DFT results

indium gallium zinc oxide (InGaZnO$_{4}$) (P2/m), Mg–O defect pair (Mg$_{\mathrm{Zn}}$–O$_{\mathrm{i}}$), Ga and Zn ordered in rows, charge +1, spin 1/2, about Cs symmetry, nucleus: In with 5 O at 2.07 to 2.20 Å, 2.59 Å from the atom with the most spin | PBEsol on HSE06 geometries | ¹¹⁵In nuclear quadrupole coupling constant 192 MHz | ∫(ρ↑ − ρ↓) dV over the atom's Voronoi cell 0.000 electrons
bixbyite diindium trioxide (Ia$\bar{3}$), Si–O defect pair (Si$_{\mathrm{In}}$–O$_{\mathrm{i}}$), charge 0, spin 1/2, on the In site with 6 O at a mean 2.19 Å, about C1 symmetry, nucleus: In with 7 O at 2.09 to 2.47 Å, 2.09 Å from the atom with the most spin | PBEsol on HSE06 geometries (remark: this charge is never the stable one) | ¹¹⁵In nuclear quadrupole coupling constant 209 MHz | ∫(ρ↑ − ρ↓) dV over the atom's Voronoi cell -0.004 electrons